GaIn4Ag2 (C2/m) / r2SCAN (remark: metallic, and in good metals electrons carry most of the heat) / Pugh's ratio B/G: 3.81 / longitudinal speed of sound: 3.08 km/s / speed of sound (transverse waves): 1.36 km/s / average acoustic velocity: 1.53 km/s / TD: 161 K / minimum lattice thermal conductivity κ_min: 0.40 W/m·K
ZnNiSc2 (P4/mmm) / r2SCAN (remark: metallic, and in good metals electrons carry most of the heat) / Pugh's ratio B/G: 2.01 / longitudinal speed of sound: 5.54 km/s / speed of sound (transverse waves): 3.03 km/s / average acoustic velocity: 3.38 km/s / TD: 392 K / minimum lattice thermal conductivity κ_min: 0.98 W/m·K
Cu2PtNi (C2/m) / r2SCAN (remark: metallic, and in good metals electrons carry most of the heat) / Pugh's ratio B/G: 2.69 / longitudinal speed of sound: 4.83 km/s / speed of sound (transverse waves): 2.41 km/s / average acoustic velocity: 2.70 km/s / TD: 349 K / minimum lattice thermal conductivity κ_min: 1.0 W/m·K
Cr3RbS5 (C2/m) / r2SCAN / Pugh's ratio B/G: 1.54 / longitudinal speed of sound: 5.38 km/s / speed of sound (transverse waves): 3.17 km/s / average acoustic velocity: 3.52 km/s / TD: 388 K / minimum lattice thermal conductivity κ_min: 0.90 W/m·K
WNb3Se8 (Cm) / r²SCAN+rVV10 / Pugh's ratio B/G: 1.59 / longitudinal speed of sound: 3.53 km/s / speed of sound (transverse waves): 2.06 km/s / average acoustic velocity: 2.29 km/s / TD: 244 K / minimum lattice thermal conductivity κ_min: 0.54 W/m·K
Al4La17Ge9N33 (F-43m) / r2SCAN / Pugh's ratio B/G: 2.36 / longitudinal speed of sound: 5.86 km/s / speed of sound (transverse waves): 3.05 km/s / average acoustic velocity: 3.41 km/s / TD: 410 K / minimum lattice thermal conductivity κ_min: 1.1 W/m·K
InPt5Sc6 (Cmmm) / r2SCAN (remark: metallic, and in good metals electrons carry most of the heat) / Pugh's ratio B/G: 3.66 / longitudinal speed of sound: 4.17 km/s / speed of sound (transverse waves): 1.86 km/s / average acoustic velocity: 2.10 km/s / TD: 237 K / minimum lattice thermal conductivity κ_min: 0.63 W/m·K
Zn17ZrY (R3m) / r2SCAN (remark: metallic, and in good metals electrons carry most of the heat) / Pugh's ratio B/G: 1.53 / longitudinal speed of sound: 5.07 km/s / speed of sound (transverse waves): 3.00 km/s / average acoustic velocity: 3.32 km/s / TD: 400 K / minimum lattice thermal conductivity κ_min: 1.0 W/m·K